DFT results

formula	symmetry	system	method	remark	result
CaMg<sub>2</sub>TeO<sub>6</sub>	R3	-	r2SCAN	-	hole mass (in the ab plane) 8.0 m_e; hole mass (along c) 9.6 m_e
La<sub>2</sub>Ce<sub>2</sub>C<sub>2</sub>Br<sub>5</sub>	C2/m	-	r2SCAN+rVV10	-	net moment 0.00 μB/atom
Sr<sub>2</sub>La<sub>4</sub>Sb<sub>3</sub>O<sub>2</sub>	I4/mmm	-	r2SCAN+rVV10	-	electrons per atom (filled shells, La 5d) 1.9; band centre from the Fermi level (filled shells, La 5d) -2.73 eV; electrons per atom (filled shells, La 4f) 0.2; band centre from the Fermi level (filled shells, La 4f) -2.76 eV; electrons per atom (filled shells, Sb 5s) 1.6; band centre from the Fermi level (filled shells, Sb 5s) -9.35 eV
Pd7BiSb2	I4/mmm	-	r2SCAN	-	mean Bader charge (Pd) -0.25 e; mean Bader charge (Bi) 0.59 e; mean Bader charge (Sb) 0.58 e
Ni<sub>3</sub>Cu<sub>4</sub>Zn<sub>2</sub> intermetallic	C2/m	-	r2SCAN	-	interband ε2 (3 eV) 10; interband ε2 (5 eV) 7.5
Zr<sub>4</sub>RuCu intermetallic	Cmmm	-	r2SCAN	-	permittivity at 633 nm (ε1) -1.5; permittivity at 633 nm (ε2) 26
Bi<sub>6</sub>CrO<sub>12</sub> (bismuth chromium oxide)	R-3	-	r2SCAN	elastically unstable	density 8.92 g/cm³
Pd8Al2Sn	Immm	-	r2SCAN	-	interband ε2 (0.5 eV) 54; interband ε2 (0.75 eV) 37; interband ε2 (1 eV) 34; interband ε2 (1.25 eV) 32; interband ε2 (1.5 eV) 26; interband ε2 (2 eV) 21
AuSn<sub>4</sub>As<sub>3</sub> (gold tin arsenide)	R3m	-	HSE06	-	theoretical band gap with spin-orbit coupling 0.00 eV
RbAg2Pb2F7	Immm	-	r2SCAN shifted to the HSE06 gap	-	refractive index at long wavelengths 1.77; electronic permittivity 3.14; refractive index at 589 nm 1.81; birefringence at long wavelengths 0.051; birefringence at 589 nm 0.060; Abbe number 26
C<sub>16</sub>H<sub>12</sub>I<sub>2</sub>	R-3m	-	r2SCAN+rVV10 shifted to the HSE06 gap	-	refractive index at 589 nm (across c) 1.76; refractive index at 589 nm (along c) 2.06
Sr<sub>2</sub>TaVO<sub>6</sub> (strontium tantalum vanadium oxide)	I4/m	-	HSE06	-	theoretical least direct gap 2.12 eV; theoretical band gap with spin-orbit coupling 2.06 eV
TaNbVRu intermetallic	F-43m	99Ru nuclear gamma resonance (NGR) spectrum	r2SCAN	-	isomer shift against Ru metal (Ru) 0.16 mm/s; quadrupole coupling (Ru) 0.00 mm/s
Y<sub>3</sub>CoRu<sub>2</sub> intermetallic	P4/mmm	-	r2SCAN	-	plasma frequency 4.15 eV; rms Fermi velocity 5.17 ×10⁵ m/s; resistivity times mean free path 16.2 ×10⁻¹⁶ Ω m²; lowest plasma frequency 1.81 eV; highest plasma frequency 4.92 eV; resistivity times mean free path along best axis 12.0 ×10⁻¹⁶ Ω m²
Zn<sub>3</sub>In intermetallic	Cmcm	-	r2SCAN	-	interband ε2 (0.5 eV) 112; interband ε2 (0.75 eV) 78; interband ε2 (1 eV) 56; interband ε2 (1.25 eV) 47; interband ε2 (1.5 eV) 41; interband ε2 (2 eV) 36
Ba<sub>8</sub>Pd<sub>3</sub>Au intermetallic	R-3m	-	r2SCAN+rVV10	-	plasma frequency 2.22 eV; rms Fermi velocity 3.80 ×10⁵ m/s; resistivity times mean free path 40.6 ×10⁻¹⁶ Ω m²; lowest plasma frequency 2.16 eV; highest plasma frequency 2.24 eV; resistivity times mean free path along best axis 39.8 ×10⁻¹⁶ Ω m²